With r2SCAN+rVV10, we obtain for a surface Al atom (bonded to 3 N, and to Cl of the adsorbate; 0.1 Å below the adsorbate-free surface's top heavy atom; one of 2 alike) beside intact adsorbed SiH2Cl2 on bare AlN(10-10) (coverage 1.08 per nm²) (remark: at best metastable, as a reacted form is lower) a shortest Al-N bond distance of 1.77 Å, a max. Al-N bond distance of 1.85 Å and a length of the Al-Cl bond to the adsorbed species of 2.60 Å.